At the LDA level, a (11-20)-oriented ScAl2 surface (P6/mmm) (film 13.4 angstroms in thickness) shows a work function of 4.19 eV.
At the r2SCAN level, LaYBC2 (I4mm) shows a density of states within about 0.2 eV of the Fermi level of 0.286 states/eV per atom.
At the r2SCAN+D3(BJ) level, the (010) surface of CuCd2InSe4 (Cm) (10.5 Å film) shows an ionization energy of 5.00 eV.
At the PBEsol level, the (11-20) surface of InAlAs2 (P3m1) (16.6 Å film) shows a surface energy of 0.56 J/m².
At the PBEsol level, a (110)-oriented La3Ir3Ga2 surface (Cmcm) (film 7.8 angstroms in thickness) shows a surface energy of 1.26 J/m².
According to r2SCAN-L, ScTa8 (I4/mmm) has a density of states within about 0.4 eV of the Fermi level of 1.388 states/eV per atom.
At the r2SCAN level, AuAlS2 (C2/c) shows a theoretical widest gap near the Fermi level of 1.119 eV and a theoretical gap between filled and empty levels of 1.119 eV.
At the MACE-MPA-0 (machine-learned potential) level, MgZnCdSe2Te (Cmc21) shows a bulk modulus of 44 GPa.
According to r2SCAN+rVV10, a sheet of MgGeF4 (P1) (number of layers: 2) has an electron affinity of 2.01 eV.
At the r2SCAN level, Sc2HfGa (P4/mmm) shows a density of states within about 0.2 eV of the Fermi level of 0.877 states/eV per atom.
At the PBEsol+D3(BJ)+U level, Ba2LaCu3O7 (P4mm) shows a density of states within about 0.4 eV of the Fermi level of 0.394 states/eV per atom.
According to r2SCAN+SOC, a (001)-oriented LaZn2In surface (Pmma) (film 7.7 angstroms in thickness) has a work function of 3.51 eV.
According to PBEsol, a (11-20)-oriented SrMg2Rh surface (R3m) (film 6.9 angstroms in thickness) has a work function of 2.99 eV.
At the HSE06 level, a (100)-oriented InAlAsSb surface (Pmn21) (film 10.8 angstroms in thickness) shows a mean distance to the nearest neighbour of 2.540 Å, a distance between the film's outermost nuclei of 9.179 Å and a shortest distance between two atoms of 2.398 Å.
At the r2SCAN level, a (100)-oriented BaAuSn surface (Imm2) (film 7.4 angstroms in thickness) shows a mean distance to the nearest neighbour of 3.035 Å, a distance between the film's outermost nuclei of 5.441 Å and a shortest distance between two atoms of 2.845 Å.
According to MACE-MPA-0 (machine-learned potential), CaAlGaB2O7 (R3c) has a volume of 13.8 Å³ per atom.
At the r2SCAN+SOC level, Cd substituting for In (site 1 of 3) in IrIn6 (P4/mmm) (1 in 24) (remark: doubtful: it includes the strain energy of another functional's geometry) shows a substitution energy of 0.04 eV.
According to DD-RSH-CAM, a neutral Mg vacancy (site 3 of 3) in Mg2ZnO3 (Cmmm) (48-atom cell) (remark: doubtful) has a theoretical widest gap near the Fermi level of 4.099 eV and a net spin moment of the cell of 2 μB.
At the PET-MAD-S 1.6 (machine-learned potential) level, Rb2SrSn2Se4 (C2/m) shows a volume of 33.4 Å³ per atom.
At the r2SCAN level, a (100)-oriented Zn2NBr surface (Pna21) (film 6.2 angstroms in thickness) shows a surface energy of 0.51 J/m².
According to OFR2, a neutral F vacancy (site 1 of 2) in LiH2AsOF6 (Imma) (44-atom cell) (remark: doubtful: differences from other cells or methods may come from unequal k-meshes, smearings or other settings) has a largest spin moment on one atom of 0.293 μB.
According to r2SCAN, Mg2Cd2HgSSe4 (Pm) has a density of 5.019 g/cm³, a mean distance to the nearest neighbour of 2.583 Å, a lattice constant a of 7.357 Å, a lattice constant b of 4.257 Å, a lattice constant c of 17.54 Å and a β of the conventional cell of 97.99 °.
According to HSE06, MgCoSn (P4/nmm) has a theoretical band gap of 0.00 eV.
According to LDA, a Te dopant on a Se site (Te(Se)) (5-fold site) in CaY2Se4 (P2/m) (substituted fraction x = 1/16) (remark: doubtful: it includes the strain energy of another functional's geometry) has a substitution energy of 0.96 eV.
At the LDA level, the (001) surface of TiMnO4 (P2/c) (4.9 Å film) (remark: not the ground state) shows a largest spin moment on one atom of 2.806 μB.
According to PBEsol, PdIn2 (Fddd) has a formation energy of -0.43 eV per atom.
At the PBEsol level, a neutral C vacancy (next to 3 Cr) in Cr2Hf2C3 (R3m) (28-atom cell) (remark: doubtful) shows a density of states within about 0.4 eV of the Fermi level of 0.539 states/eV per atom, a net spin moment of the cell of 0.000 μB and a largest spin moment on one atom of 0.000 μB.
At the PBEsol level, NiPtBi2 (P-3m1) shows a density of states within about 0.2 eV of the Fermi level of 0.543 states/eV per atom, a mean Fermi velocity of 7.436 10⁵ m/s, a shear modulus (Hill average) of 37.16 GPa, a Young's modulus (Hill average) of 100.4 GPa, an elastic constant C11 of 151.8 GPa and an elastic constant C12 of 89.66 GPa.
At the SevenNet-0+D3(BJ) (machine-learned potential) level, a sheet of ZrP2O6F2 (P-3m1) (1 layer thick) shows a cleavage energy of 0.33 J/m².
According to SOGGA11, Cd substituting for In (site 2 of 2) in Zr3In (P63/mmc) (1 in 8) (remark: doubtful: it includes the strain energy of another functional's geometry) has a substitution energy of 0.75 eV.
According to r2SCAN+SOC, NiAs-type ScTe (P63/mmc) has a density of states within about 0.2 eV of the Fermi level of 0.714 states/eV per atom and a mean Fermi velocity of 3.608 10⁵ m/s.
At the HISS level, Ti3MnFe2 (P4/mmm) shows a density of states within about 0.4 eV of the Fermi level of 0.223 states/eV per atom, a spin polarisation near the Fermi level of -41.73 % and a largest spin moment on one atom of 1.246 μB.